Compound; Space group; Theory; Cell volume per atom [Å^3/atom]
In₄PtY; Cmcm, #63; r2SCAN meta-GGA; 23